First-principles data

r2SCAN+rVV10 run on AsP₂ in C2/m finished: σ_abs/V for a small spherical nanoparticle in water at λ = 400–700 nm = 9.0 μm²/μm³, σ_abs/V for a small spherical nanoparticle in water at λ = 700–1350 nm = 6.2 μm²/μm³
r²SCAN run on ZrPdCu in I4mm finished: σ_abs/V for a small spherical nanoparticle in water at λ = 400–700 nm = 11 μm²/μm³, σ_abs/V for a small spherical nanoparticle in water at λ = 700–1350 nm = 5.8 μm²/μm³
r²SCAN run on Co2GaGe in P4/mmm finished: σ_abs/V for a small spherical nanoparticle in water at λ = 400–700 nm = 18 μm²/μm³, σ_abs/V for a small spherical nanoparticle in water at λ = 700–1350 nm = 8.6 μm²/μm³
r2SCAN+rVV10 run on CaYTeSe in R3m finished: σ_abs/V for a small spherical nanoparticle in water at λ = 400–700 nm = 9.3 μm²/μm³, σ_abs/V for a small spherical nanoparticle in water at λ = 700–1350 nm = 25 μm²/μm³